1. InGaZnO4 in a low-density amorphous state at 5.24 g/cm³, Ga atom (bonded to 4 O; 3.21 Å from the defect) at interstitial H (charge +1; as a hydroxyl; nearest metals Zn at 2.5 Å, In at 2.7 Å, Ga at 3.2 Å, Ga at 3.4 Å and Zn at 3.5 Å): DFT-r2SCAN (remark: not checked against measurements; a learned potential made the glass; without the cell's charged background, about 0.2 eV higher per unit of positive charge; with the core hole its sign may differ) initial-state contribution to the Ga 1s binding energy shift from the average over Ga atoms in the defect-free film 0.25 eV, ΔEB(Ga 1s, initial state) with respect to the same site in the defect-free cell 0.14 eV